| Formula | System | Method | Remark | Arrhenius-form activation energy for release of the gaseous product from the surface at 250 °C [eV] | log10 k_des (k_des in s⁻¹) for the gaseous product at 250 °C |
|---|---|---|---|---|---|
| OH-terminated amorphous HfO2 (6.7 OH nm⁻²) | reaction C6H15OSi* + H2O → C6H16OSi + OH* at a full inhibitor layer of butyl(dimethylamino)dimethylsilane (bound by SiMe2(nBu)(NMe2) + H* → SiC6H15* + C2H7N; 2.5 per nm²), 1.19 nm² cell, gas at 10 Pa | transition-state theory on rev-vdW-DF2//r2SCAN+rVV10 | r2SCAN+rVV10 missed its lab check on layers' densities and losses; one patch of a glass that a learned potential made; other bonds change too | 0.91 | 10.8 |